Calculated properties

crystal	space group	case	theory	result
MgZnSe2	Cm	holes	r2SCAN + SOC	Seebeck coefficient at 300 K (doping 1e+18 per cm³) 548 μV/K; Seebeck coefficient at 300 K (doping 1e+19 per cm³) 352 μV/K; Seebeck coefficient at 300 K (doping 1e+20 per cm³) 171 μV/K; Seebeck coefficient at 300 K (doping 1e+21 per cm³) 56 μV/K
Sm2(CN2)3	C2/m	holes	HSE06	Seebeck coefficient at 300 K (doping 1e+18 per cm³) 634 μV/K; Seebeck coefficient at 300 K (doping 1e+19 per cm³) 436 μV/K; Seebeck coefficient at 300 K (doping 1e+20 per cm³) 241 μV/K; Seebeck coefficient at 300 K (doping 1e+21 per cm³) 80 μV/K
CoSnS	P2₁/c	-	r²SCAN	highest phonon frequency 412 cm-1; mean phonon frequency 227 cm-1; Debye temperature of the mean phonon frequency 435 K; widest phonon gap 26 cm-1; zero point energy 42.2 meV/atom; isochoric specific heat at 298 K 0.319 J/(g K)
BaGe₄O₉	P321	-	r²SCAN	largest longitudinal e 0.11 C/m²; largest longitudinal d 1.3 pC/N; largest shear d 2.6 pC/N; size of hydrostatic d 0.0 pC/N; largest longitudinal g 14.7 mV m/N; largest thickness coupling k2 0.1 %